DFT results

amorphous Al76Y24 oxide by r2SCAN+rVV10 (remark: a learned potential made the glass) => material density 3.789 g/cm^3, Young's modulus 137.946 GPa, mean coordination of the cations 5.033, average nearest-neighbor bond length 1.966 angstrom, formation energy -3.384 eV atom⁻¹
glassy SiSe (atomic ratio Si:Se = 13:87) by DFT-r2SCAN (remark: a learned potential made the glass) => total dielectric constant (electronic + ionic) 7.149
amorphous La53Si26Al21 oxide by r2SCAN+rVV10 (remark: a learned potential made the glass) => material density 4.903 g/cm^3, Young's modulus 83.106 GPa, mean coordination of the cations 5.705, average nearest-neighbor bond length 2.238 angstrom, formation energy -3.487 eV atom⁻¹
glassy GeSbS (atomic ratio Ge:Sb:S = 25:23:52) by r2SCAN+D3 (remark: a learned potential made the glass) => formation energy -0.183 eV atom⁻¹
glassy Ge10.3Si8.4Ti7.1Ta6.5O67.7 by r2SCAN+rVV10 (remark: a learned potential made the glass; this method failed its lab check; its conductivities tend to be low) => harmonic Allen-Feldman heat conductivity at 300 K 0.674 W/(m K), thermal diffusivity coefficient at 300 K 0.336 mm²/s
amorphous ZrO2, S on Zr's site, mean over sites by DFT-HSE06 (remark: this method failed its lab check; a learned potential made the glass) => Anderson effective correlation energy U for the +1 charge state -2.82 eV, Anderson effective correlation energy U for the 0 charge state 2.69 eV
glassy Ta2O5, Fe_Ta, averaged over sites by DFT-HSE06 (remark: this method missed its lab check; a learned potential made the glass; often inside a band) => -2 → -3 charge transition level above the valence band top, atoms fixed in the relaxed structure of charge state -2 4.77 eV, unrelaxed charge transition level, energy below E_CBM, -2 → -3 in the -2 geometry 0.12 eV
amorphous Si95Ti5 oxide by r2SCAN+rVV10 (remark: a learned potential made the glass; the cells have voids; this method failed its lab check; its conductivities tend to be low) => AF thermal conductivity at 100 K 0.469 W/(m K), AF thermal conductivity at 150 K 0.651 W/(m K), AF thermal conductivity at 200 K 0.776 W/(m K), AF thermal conductivity at 250 K 0.867 W/(m K), AF thermal conductivity at 400 K 1.03 W/(m K), AF thermal conductivity at 500 K 1.09 W/(m K)
amorphous Al68Si32 oxynitride with 31% N by r2SCAN+rVV10 (remark: a learned potential made the glass) => average Born dynamical charge of aluminum 2.78 e, average Born dynamical charge of nitrogen -2.23 e, average Born dynamical charge of oxygen -1.91 e, average Born dynamical charge of silicon 3.15 e
amorphous Si56Ge25Zn12Ti7 oxide by r2SCAN+rVV10 (remark: a learned potential made the glass; this method failed its lab check; its conductivities tend to be low) => AF thermal conductivity at 100 K 0.388 W/(m K), AF thermal conductivity at 150 K 0.502 W/(m K), AF thermal conductivity at 200 K 0.575 W/(m K), AF thermal conductivity at 250 K 0.626 W/(m K), AF thermal conductivity at 400 K 0.717 W/(m K), AF thermal conductivity at 500 K 0.751 W/(m K)
amorphous Hf62Mg17Zr15Si6 oxynitride with 11% N by r2SCAN+rVV10 (remark: a learned potential made the glass; this method failed its lab check; its conductivities tend to be low) => AF thermal conductivity at 100 K 0.386 W/(m K), AF thermal conductivity at 150 K 0.538 W/(m K), AF thermal conductivity at 200 K 0.653 W/(m K), AF thermal conductivity at 250 K 0.737 W/(m K), AF thermal conductivity at 400 K 0.873 W/(m K), AF thermal conductivity at 500 K 0.915 W/(m K)
melt-quenched amorphous ZrCuNiTa (atomic ratio Zr:Cu:Ni:Ta = 53:20:16:11) by DFT-r2SCAN (remark: a learned potential made the glass; this method failed its lab check) => total thermal conductivity k (600 K) 9.95 W/(m K)